Computed values

Ag5Cu (P4/mmm), neutral Ag interstitial, 24-atom cell by r²SCAN+SOC -> density of states within about 0.4 eV of the Fermi energy 0.249 states/eV per atom
CeIrAlH2 (P6_3/mmc), neutral C interstitial defect, 30-atom cell by DFT (r2SCAN) -> density of states within about 0.4 eV of the Fermi energy 0.604 states/eV per atom, DOS spin polarization near E_F 44.45 %, largest on-site spin moment 0.828 μB
Pd3Ag2Sn (P2/m), Pd-site Zn (next to 6 Ag, 4 Pd and 2 Sn), 1 in 12 by hybrid DFT (HSE06) -> density of states within about 0.4 eV of the Fermi energy 0.286 states/eV per atom
Cu2SiGeO6 (Pmm2) by DFT (LDA) -> density of states within about 0.4 eV of the Fermi energy 0.405 states/eV per atom
Ta3MoN2 (P3m1) by DFT (PBEsol) -> density of states within about 0.4 eV of the Fermi energy 0.500 states/eV per atom
MnPd5 (C2/m) by OFR2 (remark: not the ground state) -> density of states within about 0.4 eV of the Fermi energy 1.167 states/eV per atom, DOS spin polarization near E_F 12.29 %, largest on-site spin moment 4.058 μB
Ta2CrC3 (P-3m1), Cr-site Nb, 1 in 8 by DFT (r2SCAN) -> density of states within about 0.4 eV of the Fermi energy 0.273 states/eV per atom, DOS spin polarization near E_F 0.12 %, net μ_spin per cell 16.62 μB, largest on-site spin moment 2.371 μB
Ba2VSe4 (P21/m) by DFT (r2SCAN) -> density of states within about 0.4 eV of the Fermi energy 0.266 states/eV per atom, DOS spin polarization near E_F 99.68 %, largest on-site spin moment 1.066 μB
CaCdCu4O6 (Pmm2) by DFT (r2SCAN) -> density of states within about 0.4 eV of the Fermi energy 0.286 states/eV per atom, enthalpy of mixing ΔH_mix from the Pmmn end members CaCu2O3 and CdCu2O3 1.381 meV per atom
AgAuSn (F-43m), neutral Sn interstitial, 24-atom cell by DFT (r2SCAN) -> density of states within about 0.4 eV of the Fermi energy 0.328 states/eV per atom
Pt3Au12Ag (P4/mmm), Au-site Ga (site 4 of 5), 1 in 24 by r²SCAN+D3(BJ)-ATM -> density of states within about 0.4 eV of the Fermi energy 0.276 states/eV per atom
Y3Te2S2 (P-1), neutral Y vacancy (next to 4 S and 2 Te), 35-atom cell by DFT (r2SCAN) -> density of states within about 0.4 eV of the Fermi energy 0.175 states/eV per atom
La2InBi5 (Cmmm) by HISS -> density of states within about 0.4 eV of the Fermi energy 0.479 states/eV per atom
Zr3FeSi3 (C2/m) by DFT (LDA) -> density of states within about 0.4 eV of the Fermi energy 0.546 states/eV per atom
GeSi3C3Sn (Amm2), C-site B (4-fold site), 1 in 12 by DFT (LDA) -> density of states within about 0.4 eV of the Fermi energy 0.069 states/eV per atom
La3Y5S8 (R-3m) by DFT (r2SCAN) -> density of states within about 0.4 eV of the Fermi energy 0.484 states/eV per atom
MgSn2HgTe4 (P2/m), neutral Li interstitial defect, 32-atom cell by SCAN -> density of states within about 0.4 eV of the Fermi energy 0.292 states/eV per atom
Sc6PTe3Se2 (C2/m), Sc-site Y (site 2 of 2), 1 in 18 by HSEsol -> density of states within about 0.4 eV of the Fermi energy 0.334 states/eV per atom
IrGe (Pnma) by DFT (PBEsol) -> density of states within about 0.4 eV of the Fermi energy 0.529 states/eV per atom
Sr2Au4InGa3 (P-4m2), neutral Au vacancy (site 3 of 3), 30-atom cell by DFT (PBEsol) -> density of states within about 0.4 eV of the Fermi energy 0.461 states/eV per atom
Ti3AlC (Pm-3m) by hybrid DFT (HSE06) -> density of states within about 0.4 eV of the Fermi energy 0.458 states/eV per atom
V3W2Al (P4/mmm), neutral vanadium antisite on the Al site, 24-atom cell by vdW-DF3-opt1 -> density of states within about 0.4 eV of the Fermi energy 0.920 states/eV per atom
UAs2 (Pnma) by DFT (LDA) -> density of states within about 0.4 eV of the Fermi energy 2.017 states/eV per atom, DOS spin polarization near E_F 72.12 %, largest on-site spin moment 1.672 μB; vs observed: UAs2 (P4/nmm): ordered moment 1.6 μB (for U, 4.2 K)
Y2RuCoSi2 (P-4m2), neutral H interstitial defect, 24-atom cell by DFT (PBEsol) -> density of states within about 0.4 eV of the Fermi energy 0.561 states/eV per atom